Calculated properties

1. potassium hexafluoronickelate(IV) (K2NiF6) in Fm-3m, No. 225, in the unit cell of Rb2NiF6: DFT-PBE lowest q = 0 optical phonon frequency ν_opt (minus sign if imaginary) -37.25 cm-1, average electronic part of the relative permittivity 2.144, directionally averaged long-wavelength refractive index 1.464, birefringence Δn (n_e − n_o) 0.000
2. ordered AuGa0.25Al1.75 in R3m, No. 160: DFT-PBEsol density ρ 8.028 g/cc, average nearest-neighbour interatomic distance 2.596 Å, unit-cell edge length a 4.248 Å, unit-cell edge length c 41.56 Å, average distance from the Au site to its 8 nearest neighbors 2.600 Å